According to a fit to the RPA's screening (on r2SCAN's bands), ordered Mg0.5Hg0.5SiO3 [C2/c] has a screening parameter μ of 1.42 Å⁻¹.
At the r²SCAN level, YSc4SbAs4 [I4/m] (face: (0 0 1)) shows a weighted surface energy γ̄ (Wulff shape) of 0.64 J/m², a percentage of total facet area from the dominant form in the equilibrium morphology of 62 %, a flatness of the equilibrium crystal shape of 1.22, an elongation of the equilibrium crystal shape of 1, a sphericity of the equilibrium crystal shape of 0.80 and a 5 nm particle formation energy of -1.352 eV per atom.
According to r2SCAN+D4, LiBiO2(OH)2 [P2_1/c] has a cell volume per atom of 9.7 Å^3/atom.
At the r2SCAN+rVV10 level, Na2Y5Bi4Se2 [R-3m] shows a density ρ of 6.08 g/cm³, an energy relative to competing phases of 51 meV atom⁻¹, a cohesive energy E_c of 4.31 eV per atom and a total DOS at the Fermi energy of 0.14 per eV per atom.
According to r2SCAN+rVV10, Yb4Mg2Sb2S3 [P-3m1] has a ΔH_f of -1.62 eV per atom.
According to r2SCAN+rVV10, the (121) surface of post-aragonite SrCO3 [Pmmn] (remark: a learned potential puts a cut that couldn't be used 0.23 J/m² lower) has an electron affinity χ from a semilocal functional of 0.76 eV and an ionization potential (semilocal DFT) of 6.05 eV.
According to r2SCAN+rVV10, Sr2TiGeO6 [P4/mmm] has a magnetic moment of 0.00 μ_B/atom.
At the r²SCAN level, IrPd4In5 [Cmmm] shows a magnetic moment of 0.00 μ_B/atom.
According to r²SCAN, the (111) face of InP2O2N3 [Cm] (remark: may be polar) has a surface energy per unit area of 1.65 J/m².
At the HSE06 level, delafossite AgRhO2 [R-3m] shows a cell volume per atom of 12.7 Å^3/atom.
According to LDA, LaFe2Ge2 [I4/mmm] (compare: mixture) has a V_0 (LDA) of 16.23 Å^3/atom, an E_f (LDA) of -0.499 eV per atom and a maximum atomic moment m_max within the LDA of 0.00 Bohr magnetons.
According to r²SCAN, TaMoB3 [Cmcm] has a cell volume per atom of 9.6 Å^3/atom.
According to r²SCAN, the (101) face of ZrMo2O8 [P4/nnc] has a surface energy per unit area of 0.25 J/m².
At the HSE06 without dispersion (on r2SCAN+rVV10's structures) level, LiSbSeS [Pnma] (scheme: MBD-FI, parts: layers) shows a HSE06 interlayer binding energy without van der Waals correction of 25.1 meV Å⁻².
According to r2SCAN+rVV10, HgSbTeF7 [P-1] has a ΔH_f of -2.09 eV per atom.
At the PBEsol level, Na2AgSbO4 [P2/c] shows a theoretical energy gap of 1.18 eV.
According to r2SCAN+rVV10, Pb2Ac2O7 [Imma] has a magnetic moment of 0.00 μ_B/atom.
According to RPBE, the (0001) face of Zr33Pd2Au10C30 [P3] (slab: large) has a RPBE ΔE_ads(*H) of 0.08 eV, a DFT-RPBE OH adsorption energy of 1.17 eV and a DFT-RPBE adsorption energy of atomic hydrogen minus that of OH of -1.09 eV.
At the r²SCAN level, BaWS4 [Pnna] shows a rigidity modulus of 8 GPa and a modulus of elasticity of 21 GPa.
At the r²SCAN level, CuBeP [P4/nmm] shows a density ρ of 4.60 g/cm³, an energy relative to competing phases of 15 meV atom⁻¹ and a cohesive energy E_c of 3.92 eV per atom.
According to the study of doping limits (r2SCAN, against HSE06's band edges), Ca2Al2Sn2O9 [Pbcn] has a depth of the n-type pinning level below the bottom of the conduction band of 0.14 eV and a p-type doping limit above the VBM of 1.13 eV.
According to r²SCAN, Dy4Cu6S9 [P-3m1] has a density ρ of 5.97 g/cm³ and an energy relative to competing phases of 3 meV atom⁻¹.
According to r²SCAN, TlCu7Al6O14 [R-3] has a bulk elastic modulus of 174 GPa.
At the HSE06 level, Bi2AsS2 [C2/m] shows a theoretical smallest direct gap of 0.63 eV.
According to PBEsol, NaMg11Hf11TiB48 [P6/mmm] has a bulk elastic modulus of 185 GPa.
At the r2SCAN+rVV10 level, Sr2Ni2ScO4Cl2F [Cmcm] shows a density ρ of 4.63 g/cm³, an energy relative to competing phases of 37 meV atom⁻¹ and a cohesive energy E_c of 5.46 eV per atom.
At the r²SCAN level, Hf4MoC5 [I4/m] shows a ΔH_f of -0.84 eV per atom.
At the r²SCAN level, ErCu2Al3 [P6/mmm] shows a rigidity modulus of 80 GPa and a modulus of elasticity of 193 GPa.
According to r²SCAN, CaYPt2Sb2 [P-4m2] has a magnetic moment of 0.00 μ_B/atom.
According to r²SCAN, the (11-23) face of Sc4ZrNb3Al6 [P6mm] has a surface energy per unit area of 1.91 J/m².
According to r²SCAN, NaAcN2H2 [Cm] has a magnetic moment of 0.00 μ_B/atom.
According to r²SCAN, the (001) face of BaAlTaO5 [Cmce] has a surface energy per unit area of 0.34 J/m².